Simulation summary

| Compound | Symmetry | System | Theory | Remark | Result |
|---|---|---|---|---|---|
| CdCo₃O₄ (cadmium cobalt oxide) | R3m, No. 160 | - | DFT-r2SCAN | not the ground state | largest spin moment on one atom 2.526 μB |
| ordered NaBeSb₀.₅As₀.₅ | P-6m2, No. 187 | superlattice period 1 + 1 | MS0 | - | electron effective mass 0.48 m_e |